Calculated properties

We ran SevenNet-l3i5 (machine-learned potential) on CaPbSeO6 in #149 and found that its average volume per atom is 14 Å³/atom.
We ran HSE06+D3 on HSbS2 in #12 and found that its average volume per atom is 22 Å³/atom.
When Ga2SiSe in #39 is calculated with vdW-DF-cx, the average volume per atom is 24 Å³/atom.
We ran r2SCAN on YRu3AlSn in #194 (+2.4% biaxial strain parallel to (0001)) and found that its average volume per atom is 19 Å³/atom.